First-principles data

crystal & system & theory & remark & relative energy of the substitutional Au–vacancy pair on Rh sites, referenced to the most stable Au state there [eV] \\
\hline
migration of gold in the plane of the coincidence interface between Rh(111) and the Ti-terminated (111) face of TiN & near-coincidence 16:13 cell, rotated through 13.9°, TiN layer under -0.4% and -0.4% in-plane strain & PBEsol & the same calculation in r2SCAN missed its lab check; an idealized interface; metastable, as the host can rebuild around the defect & 1.35 \\